According to r2SCAN meta-GGA, an O atom (bonded to 1 Ga and 2 Zn; 2.27 Å from the defect) at an O vacancy holding one H (charge +1; as H on metal; the missing O was bonded to 3 Ga and 1 Zn; nearest metals Ga at 2.1 Å, Zn at 2.2 Å, Ga at 2.4 Å, Ga at 2.5 Å and Ga at 3.1 Å) in a-InGaZnO4 (low density, 5.53 g/cc) (remark: such values missed their lab check; a learned potential made the glass; the structure isn't a minimum in HSE06) has a quadrupole coupling C_Q of ¹⁷O of 4.67 MHz and a field-gradient asymmetry η of 0.29.